When the (102) surface plane of phosphophyllite (Zn₂Fe(PO₄)₂·4H₂O) (O termination above H, from the bulk band edges) is calculated with hybrid DFT (HSE06), the electron affinity is 2.55 eV.

When the (110) surface plane of TiSnO₄ (titanium tin oxide) (space group Cmmm) (O termination above Ti, from the bulk band edges) is calculated with hybrid DFT (HSE06), the electron affinity is 5.33 eV.

We ran hybrid DFT (HSE06) on the (01-12) surface plane of barium zinc niobate (Ba₃ZnNb₂O₉) (space group P-3m1) (a half-occupied layer of O termination above BaNbO, from the bulk band edges) and found that its electron affinity is 2.14 eV.

When the (011) surface plane of sodium triniobate (NaNb₃O₈) (space group Ibam) (O termination above O, from the bulk band edges) is calculated with DFT (r2SCAN), the electron affinity is 5.53 eV.

When the (100) surface plane of CdBe₄Te₅ (cadmium beryllium telluride) (space group I-4m2) (CdBe₄Te₅ termination above CdBe₄Te₅, from the bulk band edges) is calculated with hybrid DFT (HSE06), the electron affinity is 2.98 eV.

When the (001) surface of Gd3Y13O24 (space group C2) (ending in YO2 over Y2O, from the bulk band edges) is calculated with hybrid DFT (HSE06), the electron affinity is 0.41 eV.

When K₄W₂OCl₁₀(114) (space group I4/mmm) (2 Cl (out of OCl₄) termination above Cl, WCl₂, 4 K, WCl₂, Cl and OCl₄, from the bulk band edges) is calculated with r2SCAN+U+rVV10, the electron affinity is 4.53 eV.

We ran DFT (r2SCAN) on SrSn(PO₄)₂(20-1) (space group C2/c) (a half-occupied layer of Sr termination above O, from the bulk band edges) and found that its electron affinity is 3.17 eV.

We ran DFT (r2SCAN) on the (10-11) surface plane of Mg₂CdO₃ (magnesium cadmium oxide) (space group P-3m1) (a half-occupied layer of O termination above Mg, O and Mg, from the bulk band edges) and found that its electron affinity is 3.10 eV.

We ran r2SCAN+U on manganese metagermanate ilmenite(0001) (Mn termination above 3 O, from the bulk band edges) and found that its electron affinity is 1.88 eV.

When the (110) surface plane of Tl₂Sn₂S₃ (thallium tin sulfide) (space group C2/c) (Tl termination above S, from the bulk band edges) is calculated with r2SCAN+rVV10, the electron affinity is 3.65 eV.

When the (01-12) surface plane of Rb₂SrCr₂O₈ (rubidium strontium chromium oxide) (space group R-3m) (O termination above Rb, from the bulk band edges) is calculated with hybrid DFT (HSE06), the electron affinity is 3.33 eV.

We ran r2SCAN+rVV10 on TcSbO₂F₈(10-1) (space group P2₁/c) (2 F termination above F, from the bulk band edges) and found that its electron affinity is 6.79 eV.

We ran DFT (r2SCAN) on the (110) surface of Sr2RhF8 (space group C2/m) (ending in F over Sr, from the bulk band edges) and found that its electron affinity is 5.98 eV.

We ran DFT (r2SCAN) on the (001) surface of Nb2O2F3 (space group C2/c) (ending in F over O, from the bulk band edges) and found that its electron affinity is 3.91 eV.

When the (103) surface of Cu2CdSiSe4 (space group I-42m) (ending in Cu over Se, from the bulk band edges) is calculated with DFT (r2SCAN), the electron affinity is 4.32 eV.